DFT results

## pseudomorphic Ni overlayer on TiN(111) with a complete O layer occupying the next N lattice sites
rev-vdW-DF2 results
remark: the same calculation in r2SCAN+rVV10 missed its lab check on wetting; an idealized termination
ΔE per atom for adding monolayer 1 from unstrained bulk metal (< 0 for wetting): 1.75 eV
energy cost per atom of growing monolayer 2 from strain-free bulk metal: 0.26 eV
energy cost per atom of growing monolayer 3 from strain-free bulk metal: 0.52 eV
areal energy cost of depositing the first monolayer from the bulk metal (negative if favorable): 3.63 J m⁻²

## pseudomorphic Zn/Au(110)
rev-vdW-DF2 results
remark: the same calculation in r2SCAN+rVV10 missed its lab check on wetting; includes a change of the substrate itself; a form with a torn or sheared substrate is lower
ΔE per atom for adding monolayer 1 from unstrained bulk metal (< 0 for wetting): -0.55 eV
areal energy cost of depositing the first monolayer from the bulk metal (negative if favorable): -0.72 J m⁻²
Eb per atom at 1 ML vs. free atoms (positive = bound): 1.65 eV
energy per film atom to move the first monolayer from on top of the substrate to just below its top layer: 0.03 eV